DFT results

B2AsSb (R3m, #160) by PBE+D3 → conduction-band effective mass 0.30 m_0